WC gives the (0001) Fe₂Co₂Ge surface (space group R-3m, No. 166) (film thickness 4.1 Å) a density of states within about 0.2 eV of the Fermi energy of 0.788 states/eV per atom, a degree of spin polarisation around E_F of -11.33 % and a largest single-site spin moment (m_max) of 2.862 Bohr magnetons. HSE06 gives MgScCu₂ (space group P6₃/mmc, No. 194) a density of states within about 0.2 eV of the Fermi energy of 0.581 states/eV per atom. TM predicts that RbKPt2O4 (space group Amm2) has a density of states within about 0.2 eV of the Fermi energy of 0.589 states/eV per atom. HSE06 predicts that the (100) surface of NbNi8 (space group I4/mmm) (15.0 Å film) has a density of states within about 0.2 eV of the Fermi energy of 0.274 states/eV per atom, a degree of spin polarisation around E_F of 18.25 % and a largest single-site spin moment (m_max) of 0.934 Bohr magnetons. LDA (VWN) gives Ta2MoGa (space group P4/mmm) a density of states within about 0.2 eV of the Fermi energy of 0.641 states/eV per atom and an average Fermi velocity of 3.734 10⁵ m/s. LDA predicts that the (11-20) surface of Mg4Ir2GeSi (space group P-6m2) (10.5 Å film) has a density of states within about 0.2 eV of the Fermi energy of 0.443 states/eV per atom. WC gives HfPt2Cu (space group I4/mmm) a density of states within about 0.2 eV of the Fermi energy of 0.364 states/eV per atom and an average Fermi velocity of 5.851 10⁵ m/s. WC predicts that the (110) PdAu₈ surface (space group I4/mmm, No. 139) (film thickness 12.2 Å) (remark: doubtful) has a density of states within about 0.2 eV of the Fermi energy of 0.269 states/eV per atom. r2SCAN predicts that a (110)-oriented slab of NiAl₅ (about 8 Å thick, with cobalt in place of the outermost aluminum) has a density of states within about 0.2 eV of the Fermi energy of 0.548 states/eV per atom, a degree of spin polarisation around E_F of -31.22 % and a largest single-site spin moment (m_max) of 1.801 Bohr magnetons. TM gives TiMn2S6 (space group C2/m) a density of states within about 0.2 eV of the Fermi energy of 0.119 states/eV per atom, a degree of spin polarisation around E_F of -16.31 % and a largest single-site spin moment (m_max) of 2.871 Bohr magnetons. rev-vdW-DF2 predicts that the (0001) surface of Ir2Pt (space group P-3m1) (20.0 Å film) has a density of states within about 0.2 eV of the Fermi energy of 1.347 states/eV per atom. HSE06 gives a (001) film of Sc3GeS2 (about 11 Å thick ({110} on the underlying cubic axes), with Ga for the outermost Sc) a density of states within about 0.2 eV of the Fermi energy of 0.254 states/eV per atom. LDA predicts that a (100)-oriented slab of CaPd₄In₂ (film thickness ~8 Å, plane indexed on the ordered lattice, Ga replacing the outermost In atoms) (remark: doubtful) has a density of states within about 0.2 eV of the Fermi energy of 0.478 states/eV per atom. optPBE-vdW predicts that Nb2MoCo (space group Fm-3m) has a density of states within about 0.2 eV of the Fermi energy of 0.809 states/eV per atom, an average Fermi velocity of 3.340 10⁵ m/s, a degree of spin polarisation around E_F of 35.52 % and a largest single-site spin moment (m_max) of 0.966 Bohr magnetons. rev-vdW-DF2 predicts that the (101) MoNi₄ surface (space group I4/m, No. 87) (film thickness 11.9 Å) has a density of states within about 0.2 eV of the Fermi energy of 1.023 states/eV per atom. r2SCAN gives the (100) CuAl₁₁ surface (space group C2/m, No. 12) (film thickness 7.2 Å) a density of states within about 0.2 eV of the Fermi energy of 0.406 states/eV per atom. HSE06 predicts that the (001) Pd₂Au₄In₃ surface (space group C2/c, No. 15) (film thickness 5.1 Å) (remark: doubtful) has a density of states within about 0.2 eV of the Fermi energy of 0.421 states/eV per atom. r2SCAN gives the (11-20) Ta₂W surface (space group P-3m1, No. 164) (film thickness 9.1 Å) a density of states within about 0.2 eV of the Fermi energy of 0.937 states/eV per atom. r2SCAN+SOC gives the (100) surface of Au2Ag3Zn6 (space group C2/m) (18.7 Å film) a density of states within about 0.2 eV of the Fermi energy of 0.276 states/eV per atom. HSE06 gives Zr₃AuC (space group Cmcm, No. 63) a density of states within about 0.2 eV of the Fermi energy of 0.427 states/eV per atom. OFR2 gives Ag₅Se₂S (space group Imm2, No. 44) a density of states within about 0.2 eV of the Fermi energy of 0.515 states/eV per atom. AM05 predicts that the (110) surface of Ti3In (space group Fm-3m) (6.9 Å film) has a density of states within about 0.2 eV of the Fermi energy of 1.431 states/eV per atom and a degree of spin polarisation around E_F of 1.42 %. LDA predicts that the (100) cobalt monosilicide surface (space group Pnma, No. 62) (film thickness 7.9 Å) has a density of states within about 0.2 eV of the Fermi energy of 0.950 states/eV per atom, a degree of spin polarisation around E_F of -6.36 % and a largest single-site spin moment (m_max) of 0.450 Bohr magnetons. LDA predicts that Fe2Co3Ge (space group P-3m1) has a density of states within about 0.2 eV of the Fermi energy of 1.161 states/eV per atom, a degree of spin polarisation around E_F of -61.25 % and a largest single-site spin moment (m_max) of 2.589 Bohr magnetons.